Compound; System; Theory; Remark; Result
OH-terminated amorphous HfO2 (6.7 OH nm⁻²); pivalic acid adsorbed, 1.19 nm² of surface per supercell; r²SCAN+rVV10; one patch of a glass that a learned potential made; "d_min(O_molecule–Hf_surface) 2.28 Å; d_min(H_molecule–O_surface) 1.51 Å; adsorption-induced elongation of the molecule's longest-stretched O-H bond 7 %; net Bader charge on the adsorbed molecule -0.03 e"
gas-phase electron-impact dissociative ionization e + Mo(O2CH)3 → Mo(O2CH)2⁺ + O2CH + 2e; -; r²SCAN-D4//ωB97X-D3(BJ); not checked against measurements; thermochemical reaction threshold ΔE(0 K) 11.81 eV
monoclinic (P21/c) ZrO2 with Al on 3.12% of the cation sites, Ga on 3.12% of the cation sites and compensating vacancies on 1.56% of the O sites; stress-free, one quasi-random Zr30AlGaO63 cell; r²SCAN+rVV10; -; "β angle 99.2 degrees; cell volume per cation 34.87 Å³"
alpha-Ta; interstitial oxygen (O_i) diffusion, path: the lowest for long-range travel; DFT (PBEsol); -; E_m 1.03 eV
Ga-doped rutile TiO2 with 2 Ga replacing Ti and 1 O vacancy per 8 formula units; film orientation: (110), in-plane lattice: clamped to MoO2, space group: P1, configuration: lowest in energy found; r²SCAN+rVV10; "not checked against measurements; for one orientation of the dopants"; "mean Ga–X distance (X = bonded atom) 1.894 Å; d_min of Ga bonds 1.798 Å; ECoN(Ga) 4.6; Δr_max(Ga) from the ideal site 0.38 Å; mean Ti–X distance (X = bonded atom) 1.908 Å; d_min of Ti bonds 1.727 Å"
a-In–Ga–Zn–O with cation ratio In:Ga:Zn = 2:2:1; hydroxyl's O at interstitial H (charge +1); LAK with a full core hole on r²SCAN geometries; "such values missed their lab check; a learned potential made the glass; some sites include a lasting rearrangement of the glass"; "mean of 16 site-resolved O K-edge NEXAFS onsets (threshold of 0.25 Mb, spectra broadened by 1 eV and calibrated to the experimental peak of ZnO) 533.59 eV; O K-edge XAS leading-edge position at a cross section of 0.25 Mb, minimum over 16 absorbing sites, with 1 eV broadening and energies calibrated to the measured ZnO peak 532.74 eV; 16-site maximum of the O K-shell photoabsorption threshold E_th (0.25 Mb crossing, 1 eV smearing, calibrated to the experimental ZnO peak position) 534.32 eV; site-to-site variation in the oxygen K-edge onset (1σ, 16 sites) 0.41 eV; mean O K-edge onset energy of the 3 sites coordinated by 1 Ga and 1 Zn (at a cross section of 0.25 Mb, 1 eV broadening, aligned to the experimental ZnO peak) 533.78 eV; mean O K-edge onset energy of the 3 sites coordinated by 1 In and 1 Ga (at a cross section of 0.25 Mb, 1 eV broadening, aligned to the experimental ZnO peak) 533.61 eV"
amorphous Al2O3 with 7.2 OH per nm²; "reaction O-H* + Hf(NMe2)4 → O-Hf(NMe2)3* + HNMe2 (Hf(NMe2)4 = tetrakis(dimethylamido)hafnium) at a full inhibitor layer of (dimethylamino)trimethylsilane (bound by SiMe3(NMe2) + H* → SiC3H9* + C2H7N; 2.7 per nm²), less one molecule per cell,, 1.11 nm² cell"; rev-vdW-DF2//r²SCAN+rVV10; "not checked against measurements; one patch of a glass that a learned potential made; the slab has a lower form"; "apparent activation energy relative to the separated reactants -0.42 eV; transition-state energy relative to the adsorbed state 0.49 eV; reaction energy with the products still adsorbed, referenced to the separated reactants -1.10 eV; ΔE, separated reactants → separated products -1.20 eV"
the gas-phase dissociative electron attachment e⁻ + Ge(SiCl3)Cl3 → GeCl3⁻ + SiCl3; -; PBE0-D3(BJ)//ωB97X-D3(BJ); not checked against measurements; thermochemical reaction threshold ΔE(0 K) -0.91 eV
a-In–Ga–Zn–O with cation ratio In:Ga:Zn = 3:1:2; "Ga atom (bonded to 5 O; to 4 O without the defect; 3.38 Å from the defect) at interstitial H (charge -1; as H on metal; nearest metals Zn at 1.7 Å, In at 1.9 Å, Ga at 2.4 Å, Zn at 3.2 Å and In at 3.3 Å)"; r2SCAN meta-GGA; "such values missed their lab check; a learned potential made the glass; usually not the lowest form at this charge"; "⁷¹Ga quadrupole coupling constant (C_Q) 15.1 MHz; η (EFG) 0.23"
gas-phase oxidative addition Pt(CH3)2(cod) + CH3OH → PtH(CH3O)(CH3)2(cod); cod: 1,5-cyclooctadiene; transition-state theory with Eckart tunneling on ωB97M-V//ωB97X-D3(BJ); "this method missed its lab check on rates; part of the path wasn't followed, so the barrier may be higher; may be far slower at low pressure"; "log10 of the per-collision reaction probability at 100 °C in the high-pressure limit -31.1; log10 of the per-collision reaction probability at 200 °C in the high-pressure limit -25.6; log10 of the per-collision reaction probability at 300 °C in the high-pressure limit -21.9; log10 of the per-collision reaction probability at 400 °C in the high-pressure limit -19.4"
Ta(HBr)(NH2)* → Ta(NH2)* + HBr* on TaN(10-11) (ε phase, N-term.); -; RPBE//rev-vdW-DF2; this method puts whole depositions too far uphill; reaction energy for separately adsorbed reactants and products 0.04 eV
clean Ag(111) single-crystal surface; ordered monolayer of the phosphonic acid C18H39O3P (R-PO(OH)2 → RPO3H* + ½ H2, R = octadecyl), molecules packed at 3.47 per nm², 1 to a cell; rev-vdW-DF2; not checked against measurements; "average reaction energy per adsorbate (uncoated surface and gas as reference, negative = favourable) -2.51 eV; reaction energy per unit area relative to the uncoated surface and gas-phase molecules (negative = favorable) -8.7 eV/nm²; WF of the uncoated surface 4.81 eV"